DFT results

Task: estimate the harmonic transition-state theory on optB88-vdW//rev-vdW-DF2 result for CH<sub>3</sub>OH* → CH<sub>3</sub>O* + H* on Mo(110) precovered with 10.7 O/nm² (surface cell area 1.12 nm²) (remark: the same calculation in rev-vdW-DF2 missed its lab check on clean surfaces' barriers; the layer has a lower arrangement that the search missed; any barrier to entering the layer is left out).
Answer: log₁₀ of the reaction probability per gas-surface collision at 300 °C, without blocking by the layer -0.2

Q: What does harmonic transition-state theory on r²SCAN+rVV10//rev-vdW-DF2 give for the reaction Ru(chd)(CO)3* → Ru(chd)(CO)2* + CO* on Ru(10-15) precovered with 1.2 chd per nm² (1.69 nm² cell, chd: 1,3-cyclohexadiene) (remark: the same calculation in rev-vdW-DF2 missed its lab check on clean surfaces' barriers; may be too fast, as any rise to the separated fragments isn't counted)?
A: The log₁₀ of the reaction probability per gas-surface collision at 300 °C, without blocking by the layer is 0.0.